First-principles data

BCl3 adsorbed on Ru(0001)-(2×2)-O with 0.25 ML O in hcp hollows, 0.99 intact molecules per nm² by rev-vdW-DF2 (remark: at best metastable, as a reacted form is lower in r2SCAN+rVV10) → shortest B-Ru bond length between adsorbate and surface 2.18 Å